crystal; space group; system; functional; volume [A^3/atom]
Hf2 K1 O6 Y1; Amm2; -; r2SCAN meta-GGA; 13.6
La1 N1 O2 Zr1; Pmma; -; MACE-MPA-0+D3(BJ) (machine-learned potential); 14.4
C1 N4 Zr5; C2/m; +3% biaxial strain in the (100) plane; MACE-MPA-0 (machine-learned potential); 12.9
Ge1 Hf1 Ni1; F-43m; +2% biaxial strain in the (001) plane; DFT (PBE); 17.3
Au2 Co1 Fe3; P3m1; -; PET-OMat-S (machine-learned potential); 14.1
Al3 Y2 Zr3; Amm2; +1% biaxial strain in the (010) plane; DFT (PBE); 22.7
ordered Sn₀.₂₅Ge₀.₂₅Si₀.₅O₂; P3; -; r2SCAN meta-GGA; 17.8
Ag5NiSn2; Pmm2; -; SevenNet-l3i5 (machine-learned potential); 18.3